Computed values

- β-Si3N4(0001) with 6.0 NH2 and 6.0 NH per nm², reaction N-SiH2I* + H → N-SiHI* + H2 (hydrogen abstraction by a radical; following N-H* + SiH2I2 → N-SiH2I* + HI; the grafted Si is bonded to one NH of the surface), 1.50 nm² cell: HSE06-D3(BJ)//r2SCAN+rVV10 (remark: not checked against measurements; no saddle was found) overall barrier (largest rise from any state to a later one, desorption included) 0.08 eV